DFT results

Q: What does RPBE//rev-vdW-DF2 give for the decomposition of adsorbed CHNH2 to adsorbed CNH2 and adsorbed H on the silicon-terminated (10-11) face of hexagonal MoSi2 (remark: not checked against measurements)?
A: The reaction energy relative to isolated adsorbed species, without coadsorbate interactions is 0.04 eV.

Task: estimate the optB88-vdW//r²SCAN+rVV10 result for the reaction HCOOH → O2CH* + H* (by O-H scission) on bare Mo(110) (1.12 nm² cell) (remark: not checked against measurements).
Answer: energy of the adsorbed products relative to the separated reactants, with surface annealing -2.84 eV